Calculated properties

Q: What does r2SCAN give for In2GaAlSb4 [Amm2] (remark: without LO-TO splitting)?
A: The highest Γ-point phonon frequency is 303 cm-1.